Relaxed structures from a DFT study of a vacancy of Te next to a vacancy of Zn in ZnTe (F-43m)

They can include metastable forms and reference structures, such as a clean host or a free molecule. Learned potentials proposed many of the starting structures, and made any amorphous part.

A periodic cell (127 Te and 127 Zn atoms, charge -2), relaxed in HSE06:
254
Lattice="-12.2927 12.2927 12.2927 12.2927 -12.2927 12.2927 12.2927 12.2927 -12.2927" pbc="T T T"
Zn 9.234 12.259 -9.2
Te 7.719 7.663 -7.662
Te 10.766 10.715 -7.665
Te 7.694 13.813 -7.673
Zn 15.31 9.205 -6.194
Zn 12.293 12.274 -6.152
Zn 9.359 9.065 -6.069
Zn 6.187 12.245 -6.13
Zn 9.224 15.358 -6.141
Zn 6.145 18.437 -6.144
Te 10.945 7.46 -4.68
Te 7.736 4.605 -4.603
Te 4.626 7.671 -4.608
Te 7.742 10.691 -4.62
Te 13.821 10.739 -4.608
Te 4.628 13.808 -4.615
Te 10.759 13.818 -4.607
Zn 12.231 9.147 -3.15
Zn 6.2 3.086 -3.079
Zn 3.088 6.143 -3.067
Zn 6.172 9.205 -3.065
Zn 3.078 12.288 -3.071
Zn 9.221 12.264 -3.072
Zn 6.148 15.359 -3.074
Zn 9.347 6.115 -3.023
Zn 15.662 6.453 -2.734
Te 13.718 1.661 -1.633
Te 10.87 4.511 -1.637
Te 1.536 1.536 -1.533
Te 7.719 1.548 -1.542
Te 4.624 4.61 -1.536
Te 16.899 4.559 -1.481
Te 1.538 7.681 -1.535
Te 7.705 7.667 -1.549
Te 13.768 7.69 -1.485
Te 10.763 10.724 -1.548
Te 4.616 10.75 -1.54
Te 7.686 13.819 -1.54
Te 4.609 16.901 -1.543
Zn 12.373 0.078 -0.067
Zn 9.294 3.161 -0.07
Zn 6.178 0.029 -0.027
Zn 15.252 2.956 -0.005
Zn 3.085 3.079 -0.005
Zn 21.49 3.058 -0.012
Zn 12.172 6.038 -0.01
Zn 18.439 6.131 0.024
Zn 6.166 6.157 0.001
Zn 3.07 9.229 0.008
Zn 9.204 9.208 0.001
Zn 15.344 9.222 0.021
Zn 6.133 12.3 0.008
Zn 12.275 12.277 -0.01
Zn 3.059 15.38 0.011
Zn 9.213 15.368 -0.001
Zn 0.012 18.427 0.013
Zn -0.001 24.576 0.005
Te 7.69 -1.526 1.528
Te 13.827 -1.525 1.533
Te 19.978 -1.542 1.541
Te 4.615 1.536 1.532
Te 10.759 1.545 1.517
Te 16.903 1.531 1.549
Te 23.037 1.527 1.537
Te 1.537 4.61 1.537
Te 7.691 4.61 1.533
Te 13.819 4.605 1.547
Te 4.611 7.693 1.541
Te 10.747 7.687 1.548
Te 16.891 7.677 1.547
Te 1.535 10.767 1.54
Te 7.673 10.762 1.541
Te 4.597 13.835 1.539
Te 10.744 13.823 1.538
Te 7.673 16.904 1.534
Te -1.53 19.964 1.543
Te 1.531 23.033 1.543
Te 19.979 4.599 1.553
Te 13.816 10.764 1.553
Te 1.534 16.9 1.552
Zn 9.238 0.023 3.048
Zn 12.302 -3.063 3.063
Zn 18.471 -3.097 3.097
Zn 3.075 -0.004 3.061
Zn 15.374 -0.017 3.078
Zn -0.005 3.07 3.067
Zn 6.153 3.085 3.062
Zn 12.279 3.064 3.062
Zn 18.434 3.053 3.086
Zn -3.071 6.147 3.08
Zn 15.343 6.128 3.076
Zn 3.07 6.16 3.076
Zn 9.2 6.157 3.076
Zn -0.008 9.233 3.077
Zn 12.27 9.217 3.084
Zn 6.123 9.25 3.095
Zn 3.035 12.34 3.111
Zn 9.187 12.306 3.09
Zn -0.04 15.328 3.082
Zn 6.108 15.391 3.09
Zn -3.01 18.403 3.13
Zn 3.107 18.479 3.063
Zn 0.025 21.46 3.109
Te 13.83 -4.611 4.609
Te 16.917 -1.553 4.62
Te 4.605 -1.545 4.605
Te 10.753 -1.535 4.605
Te 1.533 1.531 4.604
Te 7.68 1.536 4.606
Te 13.829 1.53 4.613
Te -1.533 4.608 4.615
Te 4.606 4.612 4.609
Te 10.745 4.613 4.613
Te 16.901 4.605 4.618
Te -4.613 7.681 4.612
Te 1.536 7.695 4.612
Te 7.664 7.7 4.62
Te 13.821 7.686 4.618
Te -1.542 10.758 4.604
Te 4.585 10.789 4.626
Te 10.737 10.77 4.62
Te -4.607 13.83 4.607
Te 7.644 13.844 4.623
Te 1.506 13.856 4.634
Te 4.556 16.898 4.615
Te 1.528 19.898 4.638
Te -1.484 16.873 4.655
Zn 9.219 -3.077 6.134
Zn 6.137 0.001 6.134
Zn 12.294 -0.006 6.144
Zn 3.064 3.076 6.141
Zn 9.21 3.077 6.144
Zn 0 6.162 6.149
Zn 12.271 6.154 6.15
Zn -3.075 9.237 6.144
Zn -6.13 12.296 6.144
Zn 9.202 15.369 6.142
Zn 6.136 18.39 6.096
Zn 15.379 -3.089 6.154
Zn 15.367 3.058 6.15
Zn 6.128 6.161 6.154
Zn 3.038 9.265 6.173
Zn 9.164 9.268 6.162
Zn -0.09 12.369 6.187
Zn 5.985 12.44 6.199
Zn -2.992 15.282 6.191
Zn 2.492 15.899 6.226
Zn 0.705 17.676 6.189
Zn -6.099 18.406 6.172
Te 4.619 -4.6 7.647
Te 4.373 14.03 7.616
Te 13.831 -7.683 7.686
Te 10.75 -4.618 7.679
Te 7.682 -1.534 7.675
Te 13.832 -1.545 7.683
Te 4.599 1.533 7.68
Te 10.752 1.536 7.68
Te -4.605 4.609 7.685
Te 1.536 4.614 7.686
Te 7.672 4.615 7.684
Te 13.825 4.612 7.679
Te -7.681 7.689 7.684
Te -1.529 7.699 7.683
Te 4.596 7.7 7.686
Te 10.727 7.709 7.678
Te -4.595 10.774 7.686
Te 1.526 10.807 7.688
Te 7.605 10.828 7.669
Te -7.669 13.84 7.684
Te 10.743 13.834 7.687
Te 7.667 16.9 7.683
Te -1.42 13.943 7.769
Zn -2.987 12.381 9.132
Zn 6.067 15.333 9.148
Zn 9.208 -6.156 9.214
Zn 6.152 -3.064 9.215
Zn 12.293 -3.083 9.215
Zn 3.058 -0.012 9.212
Zn 9.217 0.002 9.218
Zn -0.003 3.072 9.218
Zn 6.134 3.075 9.216
Zn 12.289 3.074 9.22
Zn -3.062 6.16 9.21
Zn 3.07 6.162 9.228
Zn 9.211 6.156 9.222
Zn 15.365 6.15 9.217
Zn -6.13 9.24 9.207
Zn 12.281 9.226 9.219
Zn 0.008 9.272 9.217
Zn 6.127 9.251 9.227
Zn -9.208 12.307 9.211
Zn 9.185 12.299 9.22
Zn 3.012 12.418 9.276
Te 10.75 -1.548 10.747
Te 7.67 1.535 10.749
Te -4.597 7.695 10.746
Te -7.674 10.772 10.747
Te 4.587 10.788 10.739
Te 7.639 13.843 10.739
Te 10.748 -7.688 10.758
Te 7.671 -4.62 10.758
Te 4.596 -1.546 10.757
Te 1.53 1.531 10.758
Te 13.829 1.536 10.751
Te -1.536 4.612 10.757
Te 4.609 4.615 10.762
Te 10.751 4.614 10.752
Te 1.535 7.699 10.757
Te 7.674 7.695 10.753
Te 13.823 7.687 10.75
Te -1.528 10.794 10.752
Te 10.74 10.763 10.753
Zn 12.29 -6.149 12.291
Zn 9.211 -3.078 12.292
Zn 6.138 -0.005 12.291
Zn 12.288 -0.007 12.286
Zn 3.07 3.073 12.292
Zn 9.21 3.074 12.289
Zn 6.159 6.146 12.308
Zn -6.134 6.154 12.271
Zn 0.004 6.16 12.288
Zn -9.217 9.236 12.274
Zn 3.081 9.245 12.293
Zn 9.225 9.208 12.305
Zn -3.048 9.254 12.267
Zn 6.13 12.282 12.294
Te 10.754 -4.612 13.827
Te 7.672 -1.545 13.824
Te 4.607 1.538 13.828
Te 10.735 1.518 13.799
Te 1.536 4.613 13.83
Te 7.701 4.615 13.844
Te -7.667 7.701 13.791
Te -1.538 7.692 13.824
Te 4.618 7.69 13.833
Zn -6.143 9.228 15.343
Zn 6.139 -3.077 15.369
Zn 3.073 0.005 15.373
Zn 9.211 -0.004 15.37
Zn -0.005 3.072 15.36
Zn 6.161 3.069 15.371
Zn 3.085 6.147 15.368
Zn -3.078 6.153 15.353
Te 4.606 -1.535 16.906
Te 1.533 1.543 16.907
Te -1.544 4.61 16.897
Te 4.621 4.613 16.905
Te -4.618 7.685 16.896
Zn 3.068 -3.071 18.441
Zn -0.009 0.007 18.444
Zn 3.087 3.076 18.441
Zn 0.002 6.14 18.434
Te 1.533 -1.529 19.978
Zn -0.002 3.07 21.512

A periodic cell (127 Te and 127 Zn atoms), relaxed in DD-r2SCAN (12.7% exact exchange):
254
Lattice="-12.2229 12.2229 12.2229 12.2229 -12.2229 12.2229 12.2229 12.2229 -12.2229" pbc="T T T"
Te 10.694 13.749 -10.693
Zn 12.213 9.197 -9.197
Te 13.774 7.654 -7.654
Te 7.638 7.633 -7.633
Te 10.691 10.692 -7.634
Te 7.639 13.75 -7.635
Zn 11.821 6.462 -6.462
Zn 6.119 6.092 -6.092
Zn 9.139 9.183 -6.1
Te 7.645 4.576 -4.575
Te 4.583 7.634 -4.582
Te 7.624 10.704 -4.575
Te 10.642 7.649 -4.522
Zn 18.363 3.07 -3.07
Zn 12.237 9.196 -3.07
Zn 9.166 12.221 -3.052
Zn 6.113 15.277 -3.062
Zn 6.131 3.044 -3.043
Zn 3.063 6.103 -3.05
Zn 6.105 9.157 -3.049
Zn 9.168 6.001 -2.925
Zn 15.629 6.462 -2.654
Te 13.654 1.645 -1.645
Te 10.812 4.488 -1.645
Te 1.531 1.529 -1.528
Te 7.67 1.533 -1.532
Te 19.854 1.524 -1.524
Te 16.815 4.522 -1.475
Te 4.588 4.58 -1.524
Te 1.527 7.634 -1.529
Te 7.629 7.639 -1.522
Te 13.689 7.649 -1.475
Te 4.579 10.695 -1.526
Te 10.691 10.687 -1.524
Te 7.637 13.75 -1.526
Te 4.586 16.808 -1.533
Zn 12.297 0.077 -0.077
Zn 9.244 3.13 -0.077
Zn 6.139 0.02 -0.02
Zn 18.316 -0.008 0.009
Zn 15.168 2.926 -0.001
Zn 3.062 3.057 0.001
Zn 21.388 3.052 0.001
Zn 12.092 6.001 -0.001
Zn 0.003 6.111 0.005
Zn 6.115 6.105 0.013
Zn 9.158 9.149 0.009
Zn 3.058 9.157 -0.003
Zn -0.004 12.223 0.002
Zn 6.112 12.216 0
Zn 12.219 12.221 0.001
Zn 3.067 15.266 -0.02
Te 1.534 -1.519 1.519
Te 7.642 -1.524 1.525
Te 13.742 -1.512 1.513
Te 19.861 -1.531 1.531
Te 4.592 1.527 1.524
Te 10.699 1.533 1.497
Te 16.806 1.522 1.538
Te 1.53 4.583 1.53
Te 7.654 4.576 1.513
Te 13.742 4.576 1.522
Te -1.53 7.635 1.528
Te 4.58 7.638 1.534
Te 10.689 7.639 1.538
Te 16.8 7.633 1.529
Te 1.519 10.68 1.519
Te 7.636 10.694 1.531
Te -1.532 13.747 1.536
Te 4.578 13.747 1.531
Te 10.693 13.75 1.53
Te 1.524 16.803 1.497
Te -1.532 19.857 1.531
Zn 6.12 -3.046 3.047
Zn 12.231 -3.041 3.041
Zn 3.061 0.013 3.05
Zn 9.187 0.02 3.028
Zn 12.21 3.044 3.036
Zn 6.126 3.065 3.041
Zn 15.259 6.092 3.048
Zn 3.044 12.195 3.04
Zn 0.014 15.293 3.027
Zn 6.141 15.27 3.026
Zn 3.04 18.319 3.002
Zn 18.331 -3.059 3.06
Zn 15.272 -0.013 3.052
Zn 21.383 0.001 3.055
Zn 18.324 3.049 3.061
Zn -0.003 3.062 3.054
Zn -3.053 6.114 3.066
Zn 3.053 6.113 3.063
Zn 9.154 6.105 3.052
Zn -0.007 9.162 3.066
Zn 6.107 9.165 3.06
Zn 12.216 9.157 3.061
Zn -3.065 12.214 3.074
Zn 9.167 12.216 3.055
Te 7.639 -4.582 4.583
Te 13.748 -4.579 4.58
Te 4.584 -1.527 4.583
Te 10.694 -1.523 4.575
Te 16.805 -1.533 4.587
Te 1.529 1.533 4.581
Te 7.643 1.527 4.575
Te 13.747 1.525 4.579
Te -1.527 4.584 4.589
Te 4.587 4.581 4.58
Te 10.691 4.58 4.579
Te 16.801 4.582 4.584
Te 1.526 7.639 4.589
Te 7.633 7.638 4.587
Te 13.749 7.634 4.584
Te -1.534 10.685 4.584
Te 4.577 10.694 4.59
Te 10.693 10.695 4.588
Te 1.466 13.698 4.574
Te 7.635 13.747 4.589
Te -1.581 16.745 4.574
Te 4.598 16.83 4.569
Zn 3.406 14.877 5.761
Zn 6.164 -6.127 6.127
Zn 12.232 -6.11 6.11
Zn 15.279 -3.063 6.114
Zn 3.04 -3.002 6.127
Zn 9.18 -3.049 6.106
Zn -0.013 0.021 6.1
Zn 6.117 0.014 6.106
Zn 12.224 -0.001 6.105
Zn 18.324 0.003 6.109
Zn 15.27 3.05 6.104
Zn -3.06 3.06 6.113
Zn 3.057 3.065 6.11
Zn 9.166 3.057 6.105
Zn -0.006 6.119 6.12
Zn 6.104 6.113 6.114
Zn 12.216 6.103 6.104
Zn 18.327 6.11 6.11
Zn -3.069 9.172 6.118
Zn 3.036 9.175 6.131
Zn 9.169 9.157 6.109
Zn 15.276 9.16 6.11
Zn -6.108 12.21 6.118
Zn 6.127 12.195 6.123
Zn -0.131 12.224 6.222
Zn -3.055 15.148 6.222
Te 7.67 -7.643 7.643
Te 13.753 -7.639 7.64
Te 4.598 -4.569 7.616
Te 10.7 -4.58 7.638
Te 1.524 -1.497 7.643
Te 7.648 -1.519 7.633
Te 13.75 -1.529 7.637
Te -1.533 1.531 7.643
Te 4.586 1.533 7.638
Te 10.695 1.529 7.636
Te 16.801 1.53 7.64
Te -4.586 4.586 7.64
Te 1.527 4.586 7.64
Te 7.637 4.583 7.638
Te 13.75 4.583 7.637
Te -7.636 7.644 7.642
Te -1.532 7.644 7.643
Te 4.578 7.639 7.641
Te 10.696 7.634 7.64
Te -4.569 10.711 7.648
Te 1.519 10.701 7.648
Te 7.648 10.68 7.648
Te -7.635 13.748 7.643
Te 4.593 13.698 7.701
Te -1.411 13.868 7.735
Zn -2.979 12.3 9.093
Zn 12.228 -9.166 9.167
Zn 9.187 -6.099 9.18
Zn 12.229 -3.053 9.17
Zn 6.141 -3.026 9.177
Zn 3.067 0.021 9.18
Zn 9.175 0.008 9.17
Zn 15.277 -0.004 9.164
Zn 0 3.062 9.167
Zn 6.113 3.062 9.17
Zn 12.223 3.057 9.162
Zn -3.057 6.119 9.166
Zn 3.047 6.119 9.173
Zn 9.162 6.111 9.164
Zn 15.28 6.113 9.158
Zn -6.097 9.182 9.158
Zn -0.013 9.188 9.18
Zn 6.101 9.162 9.174
Zn 12.22 9.17 9.161
Zn -9.161 12.222 9.166
Zn 9.165 12.223 9.171
Zn 2.945 12.224 9.298
Te 10.698 -7.643 10.7
Te 7.635 -4.588 10.699
Te 4.578 -1.531 10.699
Te 10.693 -1.53 10.696
Te 1.524 1.531 10.7
Te 7.637 1.526 10.696
Te 13.746 1.524 10.692
Te -1.528 4.587 10.695
Te 4.578 4.584 10.694
Te 10.69 4.58 10.692
Te -4.58 7.648 10.696
Te 1.524 7.644 10.699
Te 7.639 7.635 10.697
Te 13.752 7.643 10.69
Te -7.631 10.699 10.696
Te -1.524 10.726 10.691
Te 4.583 10.685 10.701
Te 10.694 10.693 10.697
Zn 12.22 -12.215 12.215
Zn 9.167 -3.055 12.23
Zn 6.112 0.001 12.23
Zn -3.048 3.053 12.215
Zn 3.054 3.06 12.227
Zn 9.166 3.052 12.225
Zn -6.106 6.117 12.21
Zn 0.001 6.119 12.224
Zn 6.101 6.115 12.22
Zn 12.21 6.124 12.202
Zn -9.162 9.174 12.21
Zn -3.036 9.195 12.203
Zn 3.049 9.172 12.236
Zn 9.16 9.168 12.223
Zn 6.127 -6.123 12.251
Zn 3.044 -3.04 12.251
Te -4.575 4.59 13.742
Te 7.624 4.575 13.742
Te -1.529 7.648 13.747
Te 7.648 -7.648 13.766
Te 1.519 -1.519 13.766
Te 7.636 -1.531 13.752
Te 4.579 1.527 13.751
Te 1.527 4.586 13.753
Te -7.639 7.641 13.751
Te 4.582 7.636 13.757
Zn 6.107 -3.059 15.281
Zn 3.058 0.003 15.289
Zn 6.106 3.049 15.289
Zn 0.006 3.054 15.277
Zn -3.043 6.117 15.273
Zn 3.056 6.11 15.286
Zn 9.139 6.1 15.263
Te 7.633 -4.587 16.808
Te 4.58 -1.533 16.808
Te 1.527 1.53 16.812
Te 7.629 1.522 16.807
Te -1.523 4.585 16.803
Te 4.583 4.582 16.812
Zn 0.003 -0.004 18.336
Zn -3.036 3.043 18.323
Zn 3.063 3.05 18.343
Te 1.53 -1.529 19.863
Te -1.525 1.524 19.866

A periodic cell (127 Te and 127 Zn atoms, charge -2), relaxed in DD-r2SCAN (12.7% exact exchange):
254
Lattice="-12.2229 12.2229 12.2229 12.2229 -12.2229 12.2229 12.2229 12.2229 -12.2229" pbc="T T T"
Zn 9.182 12.19 -9.149
Te 10.709 10.655 -7.624
Te 7.653 13.733 -7.63
Zn 15.226 9.153 -6.161
Zn 6.158 12.17 -6.095
Zn 12.225 12.204 -6.116
Zn 9.315 9.006 -6.047
Te 10.896 7.406 -4.652
Te 7.691 4.577 -4.579
Te 4.6 7.627 -4.582
Te 7.708 10.621 -4.597
Te 13.745 10.678 -4.583
Te 4.607 13.725 -4.59
Te 10.7 13.739 -4.581
Zn 6.165 3.067 -3.06
Zn 12.176 9.091 -3.129
Zn 3.063 12.217 -3.054
Zn 9.172 12.192 -3.056
Zn 6.116 15.27 -3.057
Zn 3.058 18.336 -3.059
Zn 3.071 6.109 -3.049
Zn 9.293 6.067 -3.005
Zn 6.14 9.151 -3.049
Zn 15.57 6.403 -2.728
Te 13.65 1.647 -1.625
Te 10.813 4.484 -1.625
Te 1.529 1.527 -1.525
Te 7.676 1.538 -1.533
Te 16.805 4.528 -1.477
Te 4.599 4.583 -1.527
Te 1.532 7.639 -1.524
Te 7.667 7.621 -1.544
Te 13.695 7.639 -1.477
Te 4.594 10.688 -1.532
Te 10.706 10.658 -1.543
Te 7.645 13.738 -1.532
Te 4.586 16.802 -1.535
Zn 12.306 0.078 -0.069
Zn 9.245 3.139 -0.069
Zn 6.145 0.026 -0.026
Zn 15.171 2.939 -0.005
Zn 21.371 3.04 -0.011
Zn 3.069 3.061 -0.005
Zn 12.106 6.004 -0.006
Zn 6.135 6.12 -0.001
Zn 18.333 6.094 0.02
Zn 3.055 9.179 0.012
Zn 9.155 9.154 0.001
Zn 15.26 9.166 0.02
Zn 6.1 12.229 0.009
Zn 12.208 12.204 -0.011
Zn 3.044 15.291 0.01
Zn 9.159 15.279 0.002
Zn 0.013 18.322 0.01
Zn 0.001 24.437 0.003
Te 7.648 -1.519 1.52
Te 13.749 -1.517 1.523
Te 4.591 1.526 1.523
Te 10.7 1.534 1.509
Te 16.81 1.521 1.541
Te 22.909 1.517 1.528
Te 1.53 4.584 1.528
Te 7.65 4.582 1.523
Te 13.744 4.577 1.539
Te 19.867 4.572 1.543
Te -1.528 7.638 1.526
Te 4.589 7.649 1.531
Te 10.688 7.643 1.541
Te 16.798 7.631 1.538
Te 1.531 10.712 1.537
Te 7.632 10.699 1.532
Te 13.74 10.7 1.543
Te 10.685 13.742 1.528
Te 4.572 13.757 1.531
Te 1.526 16.804 1.54
Te 7.625 16.804 1.53
Te -1.521 19.85 1.531
Te 1.525 22.903 1.531
Zn 3.06 -0.004 3.043
Zn 9.187 0.02 3.031
Zn 12.212 3.045 3.045
Zn -0.003 3.052 3.049
Zn 6.12 3.066 3.044
Zn 3.091 18.37 3.044
Zn 18.366 -3.079 3.078
Zn 15.288 -0.018 3.059
Zn 18.332 3.035 3.068
Zn -3.052 6.112 3.062
Zn 3.055 6.124 3.057
Zn 9.15 6.121 3.059
Zn 15.259 6.092 3.059
Zn -0.005 9.182 3.059
Zn 6.088 9.199 3.078
Zn 12.202 9.165 3.068
Zn -3.061 12.218 3.059
Zn 9.135 12.237 3.074
Zn 3.019 12.28 3.103
Zn -0.037 15.241 3.064
Zn 6.065 15.304 3.082
Zn -2.996 18.297 3.105
Zn 0.026 21.342 3.084
Te 4.581 -1.537 4.578
Te 10.693 -1.529 4.579
Te 16.823 -1.545 4.593
Te 1.526 1.522 4.578
Te 7.638 1.526 4.579
Te 13.753 1.519 4.587
Te -1.522 4.582 4.588
Te 4.581 4.585 4.582
Te 10.686 4.586 4.587
Te 16.808 4.577 4.592
Te -4.583 7.638 4.587
Te 13.744 7.641 4.592
Te 1.53 7.651 4.585
Te 7.622 7.656 4.593
Te -1.528 10.699 4.579
Te 4.561 10.73 4.601
Te 10.678 10.708 4.593
Te -4.579 13.751 4.579
Te 1.502 13.795 4.62
Te 7.6 13.764 4.599
Te -1.48 16.78 4.623
Te 4.516 16.799 4.601
Te -4.548 19.84 4.602
Te 1.52 19.791 4.603
Zn 9.167 -3.063 6.099
Zn 15.293 -3.073 6.118
Zn 6.104 0 6.099
Zn 12.226 -0.008 6.109
Zn -3.049 3.048 6.116
Zn 15.284 3.037 6.115
Zn 3.048 3.058 6.106
Zn 9.159 3.058 6.109
Zn -6.11 6.109 6.114
Zn 0.002 6.126 6.113
Zn 6.095 6.125 6.118
Zn 12.204 6.118 6.115
Zn -3.053 9.186 6.109
Zn 3.023 9.212 6.137
Zn 9.114 9.215 6.127
Zn -6.093 12.225 6.109
Zn 9.149 15.281 6.107
Zn -6.066 18.302 6.137
Zn 6.098 18.282 6.061
Zn -0.083 12.302 6.152
Zn 5.95 12.371 6.173
Zn -2.976 15.196 6.152
Zn 2.396 15.891 6.193
Zn 0.632 17.654 6.188
Te 13.754 -7.639 7.643
Te 4.589 -4.578 7.602
Te 10.69 -4.593 7.636
Te 7.638 -1.529 7.632
Te 13.755 -1.537 7.639
Te 4.574 1.523 7.636
Te 10.693 1.525 7.636
Te -4.576 4.582 7.641
Te 1.528 4.587 7.642
Te 7.63 4.588 7.639
Te 13.75 4.583 7.635
Te -7.634 7.645 7.641
Te -1.518 7.655 7.639
Te 4.572 7.656 7.641
Te 10.669 7.664 7.633
Te -4.565 10.714 7.643
Te 1.521 10.746 7.644
Te 7.564 10.765 7.626
Te -7.623 13.761 7.64
Te 10.683 13.755 7.642
Te 4.349 13.953 7.571
Te 7.623 16.801 7.64
Te -1.411 13.867 7.721
Zn -2.966 12.312 9.08
Zn 6.035 15.235 9.094
Zn 9.156 -6.124 9.161
Zn 6.115 -3.052 9.162
Zn 12.224 -3.067 9.163
Zn 3.043 -0.012 9.16
Zn 9.166 -0.001 9.166
Zn -0.003 3.055 9.166
Zn 6.1 3.057 9.163
Zn 12.222 3.055 9.167
Zn -3.042 6.124 9.158
Zn 3.054 6.127 9.174
Zn 9.161 6.119 9.169
Zn -6.092 9.187 9.154
Zn 0.011 9.22 9.163
Zn 6.095 9.196 9.174
Zn 12.214 9.172 9.166
Zn -9.154 12.236 9.158
Zn 9.136 12.228 9.167
Zn 3.009 12.348 9.218
Te 10.688 -7.645 10.697
Te 7.628 -4.595 10.696
Te 4.572 -1.539 10.695
Te 10.691 -1.54 10.686
Te 1.523 1.521 10.696
Te 7.628 1.524 10.687
Te 13.754 1.525 10.689
Te -1.528 4.585 10.697
Te 4.584 4.588 10.699
Te 10.692 4.586 10.689
Te 7.632 7.649 10.691
Te 13.747 7.642 10.688
Te -4.569 7.65 10.685
Te 1.528 7.655 10.696
Te -7.628 10.709 10.685
Te -1.518 10.732 10.69
Te 4.565 10.724 10.678
Te 10.682 10.701 10.691
Te 7.601 13.762 10.679
Zn 12.222 -6.114 12.221
Zn 9.16 -3.062 12.221
Zn 6.105 -0.007 12.221
Zn 12.221 -0.008 12.217
Zn 3.053 3.054 12.221
Zn 9.16 3.054 12.218
Zn -6.097 6.117 12.202
Zn 0.005 6.124 12.218
Zn 6.124 6.111 12.235
Zn -9.162 9.182 12.203
Zn -3.029 9.2 12.197
Zn 3.065 9.191 12.222
Zn 9.174 9.156 12.232
Zn 6.098 12.211 12.224
Te 7.631 -1.536 13.745
Te 4.582 1.528 13.749
Te 10.677 1.51 13.721
Te -1.529 7.646 13.746
Te -7.623 7.655 13.712
Te 1.528 4.586 13.75
Te 7.657 4.587 13.761
Te 4.593 7.645 13.754
Te 7.643 10.688 13.754
Zn 6.107 -3.06 15.282
Zn 3.057 0.004 15.285
Zn -0.004 3.053 15.272
Zn 6.126 3.05 15.282
Zn -3.06 6.115 15.266
Zn 3.069 6.111 15.28
Zn -6.106 9.173 15.256
Zn 0.011 9.176 15.267
Te 4.582 -1.527 16.81
Te 1.526 1.534 16.81
Te -1.534 4.582 16.801
Te 4.595 4.586 16.808
Te -4.592 7.637 16.8
Te 1.53 7.637 16.805
Zn 3.054 -3.054 18.337
Zn -0.007 0.007 18.339
Zn 3.071 3.058 18.336
Zn 0.003 6.104 18.329
Te 1.526 -1.521 19.864
Zn -0.001 3.053 21.39
